First-principles data

Compound & Symmetry & System & Functional & Calculated band gap [eV] \\
\hline
Ti3N2 & R-3c & on the lattice of Zr3N2 & LDA & 0.00 \\
RbZnAs & P-6m2 & - & HSE06 & 1.00 \\
Y$_{6}$BiO$_{12}$ & R-3 & -4.5% biaxial (11-20) strain at constant perpendicular cell length & HSE06 & 0.00 \\
Li$_{2}$CdIn & F-43m & keeping the Li$_{2}$IrIn lattice & HSE12 & 0.00 \\
beta-BaZrP$_{2}$O$_{8}$ & - & - & r2SCAN & 4.54 \\
Sc$_{2}$TiN$_{3}$ & Immm & - & r2SCAN+rVV10 & 0.00 \\
MgCd$_{4}$SSe$_{4}$ & Imm2 & - & mTASK & 2.60 \\
Ga$_{2}$AlPSb$_{2}$ & Imm2 & - & DD-RSH-CAM & 1.19 \\
Nb$_{3}$C$_{2}$P & P6$_{3}$/mmc & - & HSE06 & 0.00 \\
SrRhSn & P4/nmm & - & PBEsol & 0.00 \\
NaMoTl$_{2}$F$_{6}$ & Fm-3m & (111) biaxial strain, ε = +1% & HSE06 & 2.71 \\
RbMgScCl$_{6}$ & P312 & - & HSE06 & 5.78 \\